Computed values

- columbite-type zinc metavanadate: r2SCAN+rVV10 formation energy -2.38 eV per atom
- Sc₅Ni₄Si₆ in Immm, No. 71: r2SCAN formation energy -0.88 eV per atom
- potassium phosphide in P6₃/mmc, No. 194: HSE06+D3 formation energy -0.34 eV per atom
- ScNiRh in Imma, No. 74: r2SCAN formation energy -0.64 eV per atom
- Na₄SnSe₄ in P4̄2₁c, No. 114: r2SCAN formation energy -1.10 eV per atom
- Ni(OH)F in R3m: r2SCAN+U+rVV10 formation energy -1.61 eV per atom
- CsLaZnTe₃ in Cmcm, No. 63: r2SCAN+rVV10 formation energy -1.35 eV per atom
- Mg₂SeS in P4̄m2, No. 115: r2SCAN+rVV10 formation energy -1.54 eV per atom
- La₃BeScS₇ in P6₃, No. 173: r2SCAN formation energy -2.19 eV per atom
- LaMgGe2 in I41/amd: r2SCAN formation energy -0.69 eV per atom
- Ni4GeB in P21/m: r2SCAN formation energy -0.22 eV per atom
- HfNb₂C₂ in R3̄m, No. 166: r2SCAN formation energy -0.79 eV per atom